First-principles data

We ran DFT-HSE06 on intermetallic Y4MoAl3 in I4/mmm (remark: doubtful: it includes the strain energy of another functional's geometry) and found that its formation energy is -0.28 eV per atom.
When GeSi2C2Sn in P3m1 is calculated with DFT (LDA) (remark: doubtful: it includes the strain energy of another functional's geometry), the formation energy is 0.49 eV per atom.
When Y3Se2SF3 in R32 is calculated with r²SCAN+D3(BJ), the formation energy is -3.28 eV per atom.
We ran MACE-MPA-0 (machine-learned potential) on ZrRu4Si3 in P4/mmm and found that its formation energy is -0.66 eV per atom.
We ran SCAN+rVV10 on Cd5S2Te3 in I-4m2 and found that its formation energy is -0.55 eV per atom.
When InAl3N3Sb in Pm is calculated with optB88-vdW (remark: doubtful: it includes the strain energy of another functional's geometry), the formation energy is -0.72 eV per atom.
When CsNaSn2O3 (cesium sodium tin oxide) in C2 is calculated with MACE-MPA-0 (machine-learned potential), the formation energy is -1.49 eV per atom.
When Rh2SbAsSe2 in P21 is calculated with DFT-HSE06, the formation energy is -0.77 eV per atom.
When intermetallic Ca2La4Co3Ni in Cm is calculated with DFT-r2SCAN, the formation energy is 0.03 eV per atom.
We ran DFT-HSE06 on CuAgSb (copper silver antimonide) in P4/nmm and found that its formation energy is 0.05 eV per atom.
We ran BEEF-vdW on intermetallic Zr2ZnIn in I4/mmm and found that its formation energy is -0.25 eV per atom.
We ran PET-MAD-S 1.6 (machine-learned potential) on intermetallic Sc5RuAl4 in P4/mmm and found that its formation energy is -0.55 eV per atom.